According to r2SCAN+rVV10, the reaction O-[C3H9Si]* + Ru(EtCp)(dmpd) → O-Ru(EtCp)* + [C3H9Si]dmpd (Ru(EtCp)(dmpd) = (2,4-dimethylpentadienyl)(ethylcyclopentadienyl)ruthenium) at a full inhibitor layer of (dimethylamino)trimethylsilane (bound by SiMe3(NMe2) + H* → SiC3H9* + C2H7N; 0.7 per nm²) on amorphous SiO₂ with a methylated surface, used as a model of SiOCH, having 2.8 Si-CH₃ and 1.4 OH per square nanometer (1.45 nm² cell) (remark: one patch of a glass that a learned potential made; the slab may have a lower form) has a TS bond length of the reacting Si–C pair of 2.32 Å, a TS bond length of the reacting Ru–O pair of 2.53 Å, a TS bond length of the reacting Si–O pair of 1.86 Å, a reacting ruthenium–carbon distance at the transition state, shortest of 5 of 2.15 Å and a d(Ru–C)_TS, longest of 5 reacting pairs of 3.40 Å.